At the LAK level, Hf<sub>3</sub>In [P6<sub>3</sub>/mmc, #194] shows a reflectance at 589 nm of 47.93 %, a refractive index at 589 nm of 2.887, an extinction coefficient at 589 nm of 2.659, a refractive index at 193 nm of 1.635 and an extinction coefficient at 193 nm of 1.977.
At the HISS level, EuSi2 [I41/amd] shows a density of states within about 0.2 eV of the Fermi level of 0.211 states/eV per atom, a spin polarisation near the Fermi level of 2.65 % and a largest spin moment on one atom of 6.849 μB.
At the PBEsol level, La<sub>3</sub>SnO<sub>2</sub> [I4/mmm, #139] shows a formation energy of -2.28 eV/atom.
At the LDA level, TaSnSi4CGe5 [R3] (remark: doubtful: it includes the strain energy of another functional's geometry) shows a formation energy of 0.41 eV/atom.
At the LAK level, SnSi<sub>5</sub>Ge<sub>6</sub> [C222, #21] (remark: doubtful: it includes the strain energy of another functional's geometry) shows a formation energy of 0.07 eV/atom.
At the r2SCAN level, BaNiPb<sub>2</sub> [Cmcm, #63] (uniaxial [100] strain of +0.5%) shows a density of states within about 0.2 eV of the Fermi level of 0.648 states/eV per atom, an energy relative to the unstrained cell of 0.118 meV/atom and a uniaxial stress, positive in tension of 0.264 GPa.
According to rVV10, 1T-titanium(IV) telluride [P-3m1, #164] (uniaxial [11-20] strain of +0.5%) has a density of states within about 0.2 eV of the Fermi level of 0.521 states/eV per atom, a mean Fermi velocity of 3.702 10⁵ m/s, an energy relative to the unstrained cell of 0.143 meV/atom and a uniaxial stress, positive in tension of 0.315 GPa.
At the SevenNet-0+D3(BJ) (machine-learned potential) level, LiHg<sub>2</sub>TlS<sub>4</sub> [I-42m, #121] shows a bulk modulus of 47 GPa.
At the PBEsol level, HfZrNb<sub>2</sub>Ga<sub>2</sub> [P4/mmm, #123] shows a reflectance at 589 nm of 51.09 %, a refractive index at 589 nm of 3.120, an extinction coefficient at 589 nm of 2.922, a refractive index at 193 nm of 1.845 and an extinction coefficient at 193 nm of 2.142.
According to PBEsol+DMFT, PtCo<sub>3</sub> [Pm-3m, #221] ((110) biaxial strain, ε = -2.4%) has a largest lasting moment of a d shell in the paramagnet of 0.787 μB, a largest instantaneous moment of a d shell of 1.631 μB and a mass enhancement of the quasiparticles of 2.129.
At the r²SCAN+D3(BJ) level, C<sub>10</sub>H<sub>9</sub>NO<sub>2</sub> [P2<sub>1</sub>, #4] shows a lowest optical phonon at the zone centre (negative if imaginary) of 36.21 cm⁻¹.
According to PBEsol, Cs<sub>6</sub>TeSO<sub>8</sub>F<sub>2</sub> [F-43m, #216] ((111) biaxial strain, ε = -1.5%) has a volume of 23.7 Å³/atom.